First-principles data

We ran HISS on F on O's site in amorphous InGaZnO4 (cooled at 3 K/ps) (at an O site originally bonded to Ga at 1.82 Å, Zn at 1.91 Å, In at 2.07 Å) (remark: a learned potential made the glass; not checked against measurements; one site in one model) and found that its O vacancy filling energy relative to ½F2 (q = 0 empty, q = +1 filled, EF at the CBM, negative if exothermic) is -3.95 eV and its O vacancy filling energy relative to ½F2 (q = +2 empty, q = +1 filled, EF at the CBM, negative if exothermic) is -6.30 eV. When Cl on O's site in amorphous Ga-Zn oxide (Ga:Zn = 2:1) (at an O site originally bonded to Ga at 1.84 Å, Ga at 1.86 Å, Ga at 1.87 Å) is calculated with HISS (remark: a learned potential made the glass; not checked against measurements; one site in one model), the O vacancy filling energy relative to ½Cl2 (q = 0 empty, q = +1 filled, EF at the CBM, negative if exothermic) is -0.50 eV and the O vacancy filling energy relative to ½Cl2 (q = +2 empty, q = +1 filled, EF at the CBM, negative if exothermic) is -2.94 eV. We ran DFT (r2SCAN) on Cl_O in amorphous In-Ga-Zn-O (In:Ga:Zn = 1:3:2) (at an O site originally bonded to Ga at 1.85 Å, In at 2.06 Å, In at 2.12 Å, Zn at 2.47 Å) (remark: a learned potential made the glass; not checked against measurements; one site in one model) and found that its O vacancy filling energy relative to ½Cl2 (q = 0 empty, q = +1 filled, EF at the CBM, negative if exothermic) is -1.23 eV and its O vacancy filling energy relative to ½Cl2 (q = +2 empty, q = +1 filled, EF at the CBM, negative if exothermic) is -1.75 eV. We ran DFT (r2SCAN) on one N atom replacing one O atom in amorphous In-Zn oxide (In:Zn atomic ratio 2:1) (at an O site originally bonded to In at 2.05 Å, In at 2.10 Å, In at 2.20 Å, In at 2.34 Å) (remark: a learned potential made the glass; not checked against measurements, and a related check on crystals missed; one site in one model; in a larger cell the conduction band may take its electrons) and found that its O vacancy filling energy relative to ½N2 (q = 0 empty, q = -1 filled, EF at the CBM, negative if exothermic) is 2.39 eV and its O vacancy filling energy relative to ½N2 (q = +2 empty, q = -1 filled, EF at the CBM, negative if exothermic) is 4.29 eV. When F_O in amorphous In-Ga-Zn-O (In:Ga:Zn = 1:1:2) (at an O site originally bonded to Zn at 1.97 Å, In at 2.12 Å, In at 2.17 Å, In at 2.30 Å) is calculated with DFT (r2SCAN) (remark: a learned potential made the glass; not checked against measurements; one site in one model), the O vacancy filling energy relative to ½F2 (q = 0 empty, q = +1 filled, EF at the CBM, negative if exothermic) is -4.30 eV and the O vacancy filling energy relative to ½F2 (q = +2 empty, q = +1 filled, EF at the CBM, negative if exothermic) is -3.67 eV. When Cl on O's site in amorphous In-Ga-Zn oxide (In:Ga:Zn = 1:4:1) (at an O site originally bonded to Ga at 1.91 Å, Zn at 1.92 Å, In at 2.44 Å) is calculated with HISS (remark: a learned potential made the glass; not checked against measurements; one site in one model), the O vacancy filling energy relative to ½Cl2 (q = 0 empty, q = +1 filled, EF at the CBM, negative if exothermic) is -2.54 eV and the O vacancy filling energy relative to ½Cl2 (q = +2 empty, q = +1 filled, EF at the CBM, negative if exothermic) is -2.80 eV. When Cl_O in amorphous In-Ga-Zn-O (In:Ga:Zn = 4:2:3) (mean over sites) is calculated with DD-PBE0 (remark: a learned potential made the glass; not checked against measurements), the O vacancy filling energy relative to ½Cl2 (q = 0 empty, q = +1 filled, EF at the CBM, negative if exothermic) is -1.24 eV and the O vacancy filling energy relative to ½Cl2 (q = +2 empty, q = +1 filled, EF at the CBM, negative if exothermic) is -1.69 eV. When one Cl atom replacing one O atom in amorphous In-Ga oxide (In:Ga atomic ratio 1:1) (at an O site originally bonded to Ga at 1.83 Å, In at 2.11 Å, In at 2.16 Å) is calculated with hybrid DFT (HSE06) (remark: a learned potential made the glass; not checked against measurements; one site in one model), the O vacancy filling energy relative to ½Cl2 (q = 0 empty, q = +1 filled, EF at the CBM, negative if exothermic) is -1.94 eV and the O vacancy filling energy relative to ½Cl2 (q = +2 empty, q = +1 filled, EF at the CBM, negative if exothermic) is -2.74 eV.